monoclinic ordered AuCuAl₁.₅In₀.₅Te₄ (space group C2, monoclinic) / vdW-DF3-opt2 (remark: doubtful: it includes the strain energy of another functional's geometry) / mixing enthalpy with respect to I4̄ AuCuIn₂Te₄ and I4̄ AuCuAl₂Te₄: 5.979 meV atom⁻¹